*MoO2Cl2 + *Si → *MoO2Cl + *SiCl on Mo(111) by rev-vdW-DF2 (remark: this method missed its lab check; the top lies below the separated reactants or products) → Ea relative to separately adsorbed reactants 0.49 eV
methylated amorphous SiO2 (a model of SiOCH), with 2.8 Si-CH3 and 1.4 OH per nm², reaction O-H* + MoOCl4 → O-MoOCl3* + HCl, 1.45 nm² cell, gas at 10 Pa by transition-state theory on rev-vdW-DF2//r2SCAN+rVV10 (remark: this method missed its lab check on sticking probabilities; one patch of a glass that a learned potential made; the slab may have a lower form) → log10 of the net turnover frequency in s⁻¹ at 150 °C, neglecting competing reactions -0.3, log10 of the net turnover frequency in s⁻¹ at 250 °C, neglecting competing reactions -0.4, log10 of the net turnover frequency in s⁻¹ at 350 °C, neglecting competing reactions -0.5, log10 of the net turnover frequency in s⁻¹ at 450 °C, neglecting competing reactions -0.5
I_Ta defect 0.8 Å beneath the Si-terminated (10-12) surface of TaSi2, I displaced from the lattice site after relaxation by BEEF-vdW on rescaled rev-vdW-DF2 geometries (remark: the same calculation in rev-vdW-DF2 missed its lab check on pure metals; a host atom moved far off its site; reference state: metastable, as a structure with a displaced host atom lies lower) → segregation energy E_seg with respect to the same type of site at a depth of 4.2 Å (negative if this site is favoured) -6.15 eV
electron-attachment-induced cleavage of vapor-phase TeO2F2 into neutral TeO2F and the atomic fluorine anion by ωB97M-V//ωB97X-D3(BJ) (remark: not checked against measurements; unsure, as CCSD(T) disagrees) → Eth (thermochemical, 0 K) 0.00 eV
gaseous Mo(C2H4)(CO)3, name: tricarbonyl(ethylene)molybdenum by ωB97M-V//ωB97X-D3(BJ) (remark: not checked against measurements) → vertical ionization energy 7.62 eV, EA_v 1.19 eV, EA_ad 1.45 eV, negative-ion vertical detachment energy 1.84 eV
a-InGaZnO4 model prepared by cooling at 270 K/ps, O atom (bonded to 2 In and 1 Zn; to 2 In and 2 Zn without the defect; 2.23 Å from the defect) at an O vacancy (charge +2; the missing O was bonded to 2 In and 2 Zn; nearest metals In at 2.4 Å, Zn at 2.4 Å, In at 2.4 Å, Zn at 2.5 Å and Zn at 3.2 Å) by DFT-r2SCAN (remark: not checked against measurements; a learned potential made the glass; without the cell's charged background, about 0.2 eV higher per unit of positive charge; with the core hole its sign may differ) → initial-state contribution to the O 1s binding energy shift from the average over O atoms in the defect-free film -0.17 eV, initial-state contribution to the O 1s binding energy shift, referenced to the same atom with no defect present -0.18 eV
polar orthorhombic (Pca21) HfO2 with Gd on 6.25% of the cation sites and Ta on 6.25% of the cation sites, stress-free, one quasi-random Hf28Gd2Ta2O64 cell, uniform polarization reversal with the polar and spacer layers swapping roles by HSE06 on r2SCAN+rVV10 geometries (remark: another path to the same state is lower; 4f levels left out) → computed band gap (at the transition state) 5.81 eV
gas-phase negative ion formation via e⁻ + SiH2FI → SiH2I⁻ + F by B2GP-PLYP-D3(BJ)//ωB97X-D3(BJ) (remark: not checked against measurements) → Eth (thermochemical, 0 K) 4.29 eV
aqueous oxidation of the Ge-Ge bond of Ge(GeH3)(SiH3)(OH)-GeH3 (a cluster model of SiGe) by peracetic acid, 3 extra explicit waters, c(etchant) = 1 mol/L, oxidation in one step by ωB97M-V/C-PCM//B3LYP-D4 (remark: this method missed its lab check; B3LYP-D4 and ωB97M-V disagree, so the saddle may be misplaced; probably too high, as this functional overestimates saddles with a long O-O bond; ωB97M-V's barriers for Ge and SiGe are far above those from measured etch rates) → Gibbs energy of activation at 25 °C taken as the largest increase from the reactants or any preceding minimum 134.4 kJ mol⁻¹, log10 of the Eyring rate constant per bond (s⁻¹) at 25 °C and 1 M etchant -10.8
C54 TiSi2, carbon diffusing interstitially, path: the lowest for long-range travel along one line by DFT-r2SCAN (remark: a rival form or path lies close; not checked against measurements) → lowest principal value of the migration dipole tensor, P_saddle − ⟨P_ground⟩ with the ground state averaged over its orientations (positive when it dilates the lattice) -13.1 eV, ΔP2 (ΔP1 ≤ ΔP2 ≤ ΔP3), principal values of the saddle-point elastic dipole minus the orientation-averaged ground-state dipole, positive = expansive 4.9 eV, ΔP_max, largest principal elastic dipole of the transition state after subtracting the orientation-averaged ground-state dipole (positive for dilatation of the crystal) 18.8 eV
alpha-Si3N4, carbon at the nitrogen position, site 2a, first coordination shell 3 × Si, average site–Si distance 1.73 Å by DD-RSH-CAM (remark: this method missed its lab check on levels) → PL FWHM (300 K, electron capture, initial charge 0) 0.71 eV
Ta (#229), randomly distributed B interstitials, defect-to-lattice-site ratio 12.0:100 by LDA on PBEsol geometries → electronic density of states at the Fermi energy, N(EF) 0.97 states/(eV atom)